Computed values

GaSeCl (P3m1) | r2SCAN+rVV10 | shear modulus: 15 GPa | Young's modulus: 38 GPa
WO3 (tungsten oxide) (P31m) | r2SCAN | electronic permittivity by r2SCAN: 4.74 [expt.: WO3 (P21/c): electronic permittivity = 5 (300 K)]